* CoGe2(110) (Cmce) covered by Ag(100) (Fm-3m): r²SCAN+rVV10 minimum interfacial distance 2.59 Å, junction contact potential -0.28 eV
* Ca4As2O(101) (I4/mmm) covered by Sr2NI(0001) (R-3m): r²SCAN+rVV10 work of interfacial separation 0.38 J m⁻², minimum interfacial distance 3.26 Å, dipole-induced potential shift at the interface 0.41 eV